First-principles data

Within r²SCAN, Na2In2B2P4O16(OH)2 (space group P21/c) is found to have a shortest H–O bond length of 0.97 Å, a shortest B–O bond length of 1.46 Å, a shortest P–O bond length of 1.50 Å, a shortest In–O bond length of 2.13 Å and a shortest Na–O bond length of 2.36 Å. Ba3Mg7In2 (space group P2/m) was studied in r²SCAN, where its shortest Mg–In bond length equals 2.92 Å and its shortest Ba–In bond length equals 3.68 Å. CaPtIn6 (space group P4/mmm) was studied in r²SCAN, where its In–In nearest-neighbor distance equals 2.75 Å, its shortest Pt–In bond length equals 2.78 Å and its shortest Ca–In bond length equals 3.51 Å. Within r²SCAN, Ba2CeF8 (space group C2/m) is found to have a shortest Ce–F bond length of 2.16 Å and a shortest Ba–F bond length of 2.63 Å. SrCa2RhO5 (space group Immm) was studied in r²SCAN, where its shortest Rh–O bond length equals 1.86 Å, its shortest Ca–O bond length equals 2.28 Å and its shortest Sr–O bond length equals 2.80 Å. Within r²SCAN, Sr2Pd6BiP (space group Pmmn) is found to have a shortest Pd–P bond length of 2.32 Å, a shortest Pd–Bi bond length of 2.68 Å and a shortest Sr–Pd bond length of 3.12 Å. La5Ru3 (space group P-1) was studied in r²SCAN, where its shortest La–Ru bond length equals 2.48 Å. Within r²SCAN, Sc5Ni2RhIn2 (space group P4/mbm) is found to have a shortest Sc–Ni bond length of 2.55 Å, a shortest Sc–Rh bond length of 2.78 Å and a shortest Ni–In bond length of 2.96 Å. Within r²SCAN, HfTa5 (space group Cmmm) is found to have a Ta–Ta nearest-neighbor distance of 2.82 Å and a shortest Hf–Ta bond length of 2.93 Å. Within r2SCAN+rVV10, Na8PaO6 (space group R-3) is found to have a shortest Pa–O bond length of 2.21 Å and a shortest Na–O bond length of 2.27 Å. Within r²SCAN, La4Pt6O19 (space group I23) is found to have a shortest Pt–O bond length of 1.97 Å and a shortest La–O bond length of 2.50 Å. Within r2SCAN+rVV10, C12H16CaK2N12O16 (space group C2/m) is found to have a shortest O–H bond length of 0.98 Å, a shortest N–H bond length of 1.03 Å, a shortest C–O bond length of 1.22 Å, a shortest C–N bond length of 1.35 Å, a shortest Ca–O bond length of 2.36 Å and a shortest K–O bond length of 2.81 Å. Y2AuZn5 (space group Cmcm) was studied in r²SCAN, where its Zn–Zn nearest-neighbor distance equals 2.46 Å, its shortest Au–Zn bond length equals 2.55 Å and its shortest Y–Zn bond length equals 3.02 Å. Within r2SCAN+rVV10, La4CoC (space group P2/m) is found to have a shortest La–C bond length of 2.48 Å and a shortest La–Co bond length of 2.54 Å. ScNiZn2 (space group Cmcm) was studied in r²SCAN, where its shortest Ni–Zn bond length equals 2.44 Å and its shortest Sc–Ni bond length equals 2.53 Å. Within r2SCAN+rVV10, C10H16AgF6N4P (space group C2/c) is found to have a shortest C–H bond length of 1.08 Å, a shortest C–N bond length of 1.35 Å, a shortest P–F bond length of 1.61 Å and a shortest Ag–C bond length of 2.07 Å. Ta3TeI4Cl3 (space group P3m1) was studied in r2SCAN+rVV10, where its shortest Ta–Cl bond length equals 2.43 Å, its shortest Ta–Te bond length equals 2.70 Å and its shortest Ta–I bond length equals 2.86 Å. TaVMo3 (space group Cmcm) was studied in r²SCAN, where its shortest V–Mo bond length equals 2.67 Å, its Mo–Mo nearest-neighbor distance equals 2.71 Å and its shortest Ta–Mo bond length equals 2.72 Å. Cs3MgBr6 (space group Cmc21) was studied in r2SCAN+rVV10, where its shortest Mg–Br bond length equals 2.50 Å, its Br–Br nearest-neighbor distance equals 2.93 Å and its shortest Cs–Br bond length equals 3.41 Å. Within r2SCAN+rVV10, C16H12N2NiO5 (space group P-1) is found to have a shortest H–O bond length of 0.98 Å, a shortest H–C bond length of 1.08 Å, a shortest C–O bond length of 1.26 Å, a shortest N–C bond length of 1.32 Å, a C–C nearest-neighbor distance of 1.33 Å and a shortest Ni–O bond length of 2.01 Å. CoRu4Al5 (space group P4/mmm) was studied in r²SCAN, where its shortest Co–Al bond length equals 2.52 Å and its shortest Ru–Al bond length equals 2.56 Å. LiCr2Se4 (space group P2/m) was studied in r²SCAN, where its shortest Cr–Se bond length equals 2.52 Å and its shortest Li–Se bond length equals 2.70 Å. Within r2SCAN+U, K3NaFe2O8 (space group P-3m1) is found to have a shortest Fe–O bond length of 1.61 Å, a shortest Na–O bond length of 2.33 Å and a shortest K–O bond length of 2.60 Å. Within r²SCAN, ScMgRhCu (space group F-43m) is found to have a shortest Mg–Rh bond length of 2.74 Å, a shortest Sc–Cu bond length of 2.74 Å and a shortest Sc–Rh bond length of 2.74 Å. Nb14PdPt (space group Cmmm) was studied in r²SCAN, where its Nb–Nb nearest-neighbor distance equals 2.77 Å, its shortest Nb–Pd bond length equals 2.79 Å and its shortest Nb–Pt bond length equals 2.79 Å. Within r2SCAN+rVV10, C4H16In2N2S7Sb2 (space group C2/c) is found to have a shortest N–H bond length of 1.03 Å, a shortest H–C bond length of 1.09 Å, a shortest H–S bond length of 2.30 Å, a shortest In–S bond length of 2.46 Å and a shortest Sb–S bond length of 2.46 Å. LaAu3Al (space group P63/mmc) was studied in r²SCAN, where its shortest Au–Al bond length equals 2.60 Å and its shortest La–Au bond length equals 3.26 Å. Within r2SCAN+rVV10, CsBi3Se5 (space group Pnma) is found to have a shortest Bi–Se bond length of 2.78 Å and a shortest Cs–Se bond length of 3.59 Å. Within r²SCAN, Sc3GeTe2 (space group Fddd) is found to have a shortest Sc–Ge bond length of 2.71 Å and a shortest Sc–Te bond length of 2.90 Å. LaCo2Ga (space group Pmma) was studied in r²SCAN, where its Co–Co nearest-neighbor distance equals 2.41 Å, its shortest Co–Ga bond length equals 2.49 Å and its shortest La–Co bond length equals 2.81 Å. Within r²SCAN, CsTmP4O12·6H2O (space group C2/c) is found to have a shortest H–O bond length of 0.97 Å, a shortest P–O bond length of 1.48 Å, a shortest Tm–O bond length of 2.27 Å and a shortest Cs–O bond length of 3.09 Å. Within r²SCAN, La6Ag3Au (space group P21/m) is found to have a shortest La–Ag bond length of 3.01 Å and a shortest La–Au bond length of 3.07 Å.